Computed values

vdW-DF-C09 predicts that the (010) surface of La2ZnIrO6 in P21/c (5.7 Å film) has a magnetic moment per atom of 0.1 μB per atom.
r²SCAN gives the (010) surface of Ni5Al in Pmmn (11.1 Å film) a magnetic moment per atom of 0.4 μB per atom.
PBEsol gives A-gadolinium sesquioxide (0001) (17.5 Å thick film) a magnetic moment per atom of 2.8 μB per atom.
HSE06 gives monoclinic Ni8Cu3 (100) in C2/m, monoclinic (11.3 Å thick film) a magnetic moment per atom of 0.6 μB per atom.
PBEsol gives the (101) surface plane of tetragonal iron diindium tetraselenide (FeIn2Se4) in I-42m, tetragonal (15.4 Å thick film) a magnetic moment per atom of 0.6 μB per atom.
r²SCAN predicts that rhombohedral Co2Pd3Ni2 (11-20) in R3m, rhombohedral (6.5 Å thick film) has a magnetic moment per atom of 0.9 μB per atom.
r²SCAN predicts that monoclinic FeCo2 (110) in C2/m, monoclinic (3.4 Å thick film) has a magnetic moment per atom of 2.3 μB per atom.
BLYP predicts that trigonal MnHfSb2 (10-10) in P-3m1, trigonal (6.9 Å thick film) has a magnetic moment per atom of 0.9 μB per atom.
optPBE-vdW predicts that ErZn2 in Imma has a magnetic moment per atom of 0.9 μB per atom.
r²SCAN predicts that Ta2VO6 in P42/mnm (remark: not the ground state) has a magnetic moment per atom of 0.3 μB per atom.
r2SCAN+rVV10 gives orthorhombic HfMoO4 (100) in Cmmm, orthorhombic (10.0 Å thick film) a magnetic moment per atom of 0.3 μB per atom.
r²SCAN gives trigonal Mg2MnPd3 (10-10) in P-3m1, trigonal (7.6 Å thick film) (remark: not the ground state) a magnetic moment per atom of 0.8 μB per atom.
HSE03 gives the (0001) surface of MgCoO3 in R-3 (4.5 Å film) a magnetic moment per atom of 0.2 μB per atom.
optB88-vdW+U gives orthorhombic GdPd2Ga2Si in Cmmm, orthorhombic a magnetic moment per atom of 1.2 μB per atom.
HSE06 gives rhombohedral AuCoS2 (10-10) in R-3m, rhombohedral (3.8 Å thick film) a magnetic moment per atom of 0.2 μB per atom.
HSEsol gives the (101) surface plane of tetragonal cupric sulfate (CuSO4) in P-42c, tetragonal (11.8 Å thick film) a magnetic moment per atom of 0.2 μB per atom.
HSE06 predicts that the (100) surface of TbNi2B2C in I4/mmm (3.5 Å film) has a magnetic moment per atom of 1.0 μB per atom.
MS-B86bl gives a sheet of Cr2Se2ClI in Pmm2 (1 layer) a magnetic moment per atom of 1.0 μB per atom.
LDA gives a (11-20) thin film of vanadium(II) oxide (VO) (film thickness ~9 Å) a magnetic moment per atom of 0.1 μB per atom.
PBEsol predicts that trigonal CoPdCuSn (11-20) in P3m1, trigonal (5.8 Å thick film) has a magnetic moment per atom of 0.4 μB per atom.
LDA+U gives perovskite InCrO3 (001) (5.2 Å thick film) (remark: not the ground state) a magnetic moment per atom of 0.6 μB per atom.
r²SCAN gives tetragonal LaMn2GeSi (100) in I4mm, tetragonal (8.0 Å thick film) a magnetic moment per atom of 1.7 μB per atom.
r²SCAN gives tetragonal Mn4Co3Ni (110) in P4/mmm, tetragonal (8.0 Å thick film) a magnetic moment per atom of 2.5 μB per atom.
r²SCAN gives monoclinic Mn2VS4 (001) in C2/m, monoclinic (15.6 Å thick film) a magnetic moment per atom of 1.6 μB per atom.